Simulation summary

With GGA-PBEsol, we obtain for MnRuP2 (P2_1/m, #11) a d_min(Mn–first shell) of 2.249 Å and a maximum first-shell bond length around manganese of 2.372 Å.